According to r2SCAN, tetragonal NiZnGe (I4/mmm, No. 139) has a volume of 14.7 Å³/atom.
According to r2SCAN, Mg4ZnGa (R-3m) has a resistivity times mean free path along worst axis of 13.8 ×10⁻¹⁶ Ω m².
At the r2SCAN level, tetragonal VNiRh2 (P4/mmm, No. 123) shows an interband ε2 (0.5 eV) of 43, an interband ε2 (0.75 eV) of 57, an interband ε2 (1 eV) of 72, an interband ε2 (1.25 eV) of 73, an interband ε2 (1.5 eV) of 67 and an interband ε2 (2 eV) of 53.
According to r2SCAN, hexagonal SrRh6SiAs3 (P-6m2, No. 187) has a states at the Fermi level per eV per atom of its element (Sr 4d) of 0.18, a states at the Fermi level per eV per atom of its element (Rh 4d) of 0.54, a states at the Fermi level per eV per atom of its element (Si 3p) of 0.13, a states at the Fermi level per eV per atom of its element (As 4s) of 0.034 and a states at the Fermi level per eV per atom of its element (As 4p) of 0.26.
At the r2SCAN level, orthorhombic Ca3Au4Zn4 (Immm, No. 71) shows a states at Fermi level with spin-orbit coupling of 0.41 per eV per atom.
According to r2SCAN, cubic Mn2TaGa (Fm-3m, No. 225) has a sizes of spin moments (with spin-orbit coupling, Mn) of 3.12 μB, a sizes of spin moments (with spin-orbit coupling, Ta) of 0.81 μB and a net spin moment (with spin-orbit coupling) of 5.02 μB per formula unit.
At the r2SCAN+rVV10 level, monoclinic HfSn2F8 (C2/m, No. 12) (remark: elastically unstable) shows an elastic constant (C44) of -0.5 GPa, an elastic constant (C55) of 14.7 GPa, an elastic constant (C66) of -5.9 GPa, an elastic constant (C15) of -3.3 GPa, an elastic constant (C25) of 6.4 GPa and an elastic constant (C35) of 2.6 GPa.
According to r2SCAN+rVV10, trigonal PtCr2Te6 (P-31m, No. 162) has a states at Fermi level with spin-orbit coupling of 0.41 per eV per atom.
According to r2SCAN+rVV10, NiHfTe (Cmcm) has a colour CIELAB (L*) of 74, a colour CIELAB (a*) of -2, a colour CIELAB (b*) of 2 and a colour CIELAB (C*) of 3.
According to r2SCAN, tetragonal CaAu8Zn4 (I4/mmm, No. 139) has a states at Fermi level with spin-orbit coupling of 0.29 per eV per atom.
According to r2SCAN, monoclinic Cr2VS4 (Cm, No. 8) has a field gradient Vzz (V) of 1.14 ×10²¹ V/m², a field gradient's asymmetry (V) of 0.95, a quadrupole coupling size (V) of 1.43 MHz and a highest NQR line (V) of 0.277 MHz.
At the r2SCAN + spin-orbit coupling level, rhombohedral Ca2AuN (R3m, No. 160) shows a r2SCAN gap with the coupling of 0.79 eV.
At the r2SCAN level, orthorhombic SmPdGa (Pnma, No. 62) shows an electrons per atom (filled shells, Sm 5d) of 2.1, a band centre from the Fermi level (filled shells, Sm 5d) of -2.43 eV, an electrons per atom (filled shells, Pd 4d) of 9.2, a band centre from the Fermi level (filled shells, Pd 4d) of -3.52 eV, an electrons per atom (filled shells, Ga 4s) of 1.2 and a band centre from the Fermi level (filled shells, Ga 4s) of -6.55 eV.
At the r2SCAN level, tetragonal Mg2NiRh (P4/mmm, No. 123) shows a nearest neighbours (Mg–Ni) of 2.64 Å and a nearest neighbours (Mg–Rh) of 2.65 Å.
According to r2SCAN, RbCdZrF7 (Cmcm) has a hole mass (along a) of 14 m_e and a hole mass (along b) of 16 m_e.
At the r2SCAN level, HfNbMn4 (F-43m) shows an interband ε2 (3 eV) of 17 and an interband ε2 (5 eV) of 10.
At the r2SCAN level, monoclinic KTlSO4 (P2_1/m, No. 11) shows an electron density of states mass of 2.0 m_e, an effective density of conduction states at 300 K of 7e+19 per cm³, a distance to the next conduction band of 0.23 eV, a hole mass of 6.4 m_e, a hole density of states mass of 8.1 m_e and an effective density of valence states at 300 K of 5.8e+20 per cm³.
At the r2SCAN shifted to the HSE06 gap level, CuFeRhS4 (P4122) shows a refractive index at 589 nm (across c) of 3.80 and a refractive index at 589 nm (along c) of 3.66.
According to r2SCAN, Ti3VFe8 (R3m) has an elastic constant (C11) of 269 GPa, an elastic constant (C12) of 89.2 GPa, an elastic constant (C13) of 71.1 GPa, an elastic constant (C33) of 290 GPa, an elastic constant (C44) of 75.2 GPa and an elastic constant (C14) of -25.3 GPa.
According to r2SCAN, orthorhombic MnCoNi14 (Amm2, No. 38) has a volume of 10.7 Å³/atom.
At the r2SCAN+U+rVV10 shifted to the HSE06 gap level, NaLi2MnBr6 (P1) shows a refractive index at 589 nm (at 33° from c) of 1.98, a refractive index at 589 nm (at 59° from a) of 1.79 and a refractive index at 589 nm (at 49° from a) of 2.11.
According to r2SCAN, tetragonal AgZn2MnSe4 (I-42m, No. 121) has a volume of 23.9 Å³/atom.
According to r2SCAN, orthorhombic Sc2MgMo (Pmmm, No. 47) has an absorption of a small sphere in water (400 to 700 nm) of 17 μm²/μm³ and an absorption of a small sphere in water (700 to 1350 nm) of 7.0 μm²/μm³.
According to r2SCAN, orthorhombic HfCuZn (Immm, No. 71) has an absorption of a small sphere in water (400 to 700 nm) of 17 μm²/μm³ and an absorption of a small sphere in water (700 to 1350 nm) of 5.9 μm²/μm³.